Simulation summary

According to r2SCAN molecular dynamics, the recoil ejection of GeO from the surface of clean Ge(100)-p(2×2) buckled-dimer surface after addition of 0.8 O atoms per nm² (collective kick of the GeO unit (shared ligands in) along the surface normal, outward, 2 Ge–Ge and 1 O–Ge bonds to the surface, Ge at −0.07 Å relative to the highest atom, 1.28 nm² cell, 0 K, one 5.461 eV trajectory) has a magnetic moment summed over the atomic spheres of the GeO at 15.89 fs of 0.00 Bohr magnetons, a magnetic moment summed over the atomic spheres of the GeO at 36.34 fs of 0.00 Bohr magnetons, a magnetic moment summed over the atomic spheres of the GeO at 63.34 fs of 0.18 Bohr magnetons, a magnetic moment summed over the atomic spheres of the GeO at 90.34 fs of 0.33 Bohr magnetons, a magnetic moment summed over the atomic spheres of the GeO at 117.34 fs of 0.14 Bohr magnetons and a magnetic moment summed over the atomic spheres of the GeO at 156.34 fs of 0.05 Bohr magnetons.